Compound, Case, Functional, Remark, ΔE_ads (negative means binding) [eV]
CO2 adsorbed on a free monolayer of h-BN, "coverage 0.74 per nm², intact", r2SCAN+rVV10, not checked against measurements, -0.18